Calculated properties

| Formula | Functional | Remark | Lowest-barrier direction's hop activation energy [eV] |
|---|---|---|---|
| a single Mn adatom on monolayer 1T-ZrS2 | DFT (PBEsol) | the same calculation in r2SCAN+rVV10 missed its lab check on barriers; a closer site of lower spin may have been missed | 0.911 |